We ran r2SCAN+rVV10 on Ga substituting for Ge (next to 5 Ge, 1 Ta and 4 Ti) in Ti2TaGe6 (space group C222) (1 in 24) and found that its near-Fermi-level density of states (DOS, window half-width ≈ 0.4 eV) is 0.350 states/eV per atom.
We ran OFR2 on YPt3Ni2 (space group #191) and found that its near-Fermi-level density of states (DOS, window half-width ≈ 0.4 eV) is 0.860 states/eV per atom.
We ran r2SCAN on Zr2Sn2FeNi (space group P4212) and found that its near-Fermi-level density of states (DOS, window half-width ≈ 0.4 eV) is 0.700 states/eV per atom.
When Ti6CO2 (space group #162) is calculated with r2SCAN, the near-Fermi-level density of states (DOS, window half-width ≈ 0.4 eV) is 0.746 states/eV per atom.
We ran r2SCAN+rVV10 on neutral Pd on the Ni site (Pd(Ni)) (11-fold site) in Zr3PdNi3As4 (space group #6) (cell size N_atoms = 33) and found that its near-Fermi-level density of states (DOS, window half-width ≈ 0.4 eV) is 0.336 states/eV per atom.
We ran HISS on Sn substituting for As in a sheet of MnAsS4 (1 in 6) and found that its near-Fermi-level density of states (DOS, window half-width ≈ 0.4 eV) is 0.157 states/eV per atom, its spin polarization P close to the Fermi level is 24.55 %, its net spin magnetic moment per cell is 13.46 μB and its maximum local spin moment is 3.424 μB.
When Ru on the Ir site (Ru(Ir)) in IrCoSi (space group #129) (1 out of 8) is calculated with r2SCAN (remark: doubtful: a missing or small moment may come from starting with too little spin, or none), the near-Fermi-level density of states (DOS, window half-width ≈ 0.4 eV) is 1.017 states/eV per atom.
When the neutral Ag vacancy (V(Ag)) (site 1 of 4) in MgAg8Sn2 (space group #2) (cell size N_atoms = 33) is calculated with r2SCAN, the near-Fermi-level density of states (DOS, window half-width ≈ 0.4 eV) is 0.276 states/eV per atom.
When the neutral Al vacancy (V(Al)) (next to 4 Al, 9 Co and 1 Cu) in Co3CuAl2 (space group #99) (cell size N_atoms = 24) is calculated with AM05, the near-Fermi-level density of states (DOS, window half-width ≈ 0.4 eV) is 0.943 states/eV per atom, the spin polarization P close to the Fermi level is -48.21 %, the net spin magnetic moment per cell is 12.69 μB and the maximum local spin moment is 1.407 μB.
When ScZr3N (space group #221) is calculated with HSE06, the near-Fermi-level density of states (DOS, window half-width ≈ 0.4 eV) is 0.739 states/eV per atom.
We ran LDA on Pt on the Au site (Pt(Au)) in Mg4AuZn3 (space group #166) (1 out of 4) and found that its near-Fermi-level density of states (DOS, window half-width ≈ 0.4 eV) is 0.300 states/eV per atom.
When Pd4AuIn3 (space group P4/mmm) is calculated with r2SCAN, the near-Fermi-level density of states (DOS, window half-width ≈ 0.4 eV) is 0.351 states/eV per atom.
We ran r2SCAN+rVV10 on B on the C site (B(C)) (next to 1 Al and 3 W) in WAlC2 (space group #156) (1 out of 18) and found that its near-Fermi-level density of states (DOS, window half-width ≈ 0.4 eV) is 0.337 states/eV per atom.
We ran PBEsol on Ni on the Ag site (Ni(Ag)) in L1₂-ordered Pt3Ag (1 out of 8) and found that its near-Fermi-level density of states (DOS, window half-width ≈ 0.4 eV) is 1.006 states/eV per atom.
We ran HISS on a neutral C-on-Si antisite (site 1 of 6) in NbSi3C4 (space group Pm) (32-atom cell) and found that its near-Fermi-level density of states (DOS, window half-width ≈ 0.4 eV) is 0.110 states/eV per atom.
We ran r2SCAN on Ag on the Cu site (Ag(Cu)) (site 1 of 2) in Cu3Si (tricopper silicide) (space group #59) (1 out of 24) and found that its near-Fermi-level density of states (DOS, window half-width ≈ 0.4 eV) is 0.253 states/eV per atom.